Calculated properties

formula  symmetry  case  functional  remark  result
Zn2Pb2As3P  C2  -  N12  -  density of states within about 0.2 eV of the Fermi level 0.035 states/eV per atom
L12 Sn$_{3}$U  -  -  PBEsol+U  not the ground state  density of states within about 0.2 eV of the Fermi level 1.912 states/eV per atom; mean Fermi velocity 1.888 10⁵ m/s
tungsten carbide (WC)  P6$_{3}$/mmc, #194  -  LDA  -  density of states within about 0.2 eV of the Fermi level 0.577 states/eV per atom
Fe5CoRh2  I4/mmm  -  GGA-PBEsol  -  density of states within about 0.2 eV of the Fermi level 0.669 states/eV per atom; spin polarisation near the Fermi level -52.26 %; largest spin moment on one atom 2.890 μB
Zn$_{2}$Cd$_{3}$Se$_{3}$Te$_{2}$  R3m, #160  -  mBEEF  -  density of states within about 0.2 eV of the Fermi level 0.230 states/eV per atom
In$_{2}$AlGa$_{3}$Zn$_{2}$  Immm, #71  -  LDA  -  density of states within about 0.2 eV of the Fermi level 0.322 states/eV per atom
Al$_{2}$CoMn  P4/mmm, #123  on the lattice of MnCoZn2  rVV10  -  density of states within about 0.2 eV of the Fermi level 0.678 states/eV per atom; mean Fermi velocity 4.285 10⁵ m/s; spin polarisation near the Fermi level -46.14 %; largest spin moment on one atom 2.606 μB; magnetocrystalline anisotropy (positive for an easy axis) 0.044 meV/atom; magnetocrystalline anisotropy per volume (positive for an easy axis) 0.545 MJ/m³
Hg$_{2}$SeTe  Pmmn, #59  -  WC  -  density of states within about 0.2 eV of the Fermi level 0.538 states/eV per atom
α-tungsten monoboride  I4$_{1}$/amd, #141  +4.5% uniaxial strain along [100]  AM05  -  density of states within about 0.2 eV of the Fermi level 0.309 states/eV per atom; energy relative to the unstrained cell 24.96 meV/atom; uniaxial stress, positive in tension 17.05 GPa
Sc3BiS2  Immm  -  TASK  -  density of states within about 0.2 eV of the Fermi level 0.483 states/eV per atom
AgAu$_{6}$Nb  C2/m, #12  -  WC  -  density of states within about 0.2 eV of the Fermi level 0.455 states/eV per atom
NiMo$_{2}$Nb  R$\bar{3}$m, #166  -  vdW-DF-cx  -  density of states within about 0.2 eV of the Fermi level 0.977 states/eV per atom; mean Fermi velocity 4.037 10⁵ m/s
Bi$_{2}$FeNb$_{6}$  P$\bar{6}$2m, #189  -4.5% biaxial strain in the (11-20) plane  HSEsol+SOC  -  density of states within about 0.2 eV of the Fermi level 0.572 states/eV per atom
RhIrCr$_{2}$Hf$_{4}$  P4/mmm, #123  -  LDA  -  density of states within about 0.2 eV of the Fermi level 0.869 states/eV per atom; largest spin moment on one atom 0.000 μB; spin polarisation near the Fermi level -14.07 %
B20 chromium monogermanide  -  at 3 GPa  TASK  -  density of states within about 0.2 eV of the Fermi level 0.512 states/eV per atom; spin polarisation near the Fermi level -44.31 %; largest spin moment on one atom 2.172 μB
In$_{5}$Cu$_{2}$Ag  Cm, #8  -2.4% biaxial strain in the (001) plane  HSE  doubtful: the k-mesh, or the interpolation on it, may be too coarse  density of states within about 0.2 eV of the Fermi level 0.291 states/eV per atom